Calculated properties

We ran HSE06 on caesium bromide(10-10) surface (P63/mmc, #194) (12.9 Å thick film) and found that its calculated smallest direct gap is 4.815 eV. In the lab, bulk CsBr (CsCl type, Pm-3m) shows a band gap of 7.3 eV (mostly low-temperature values).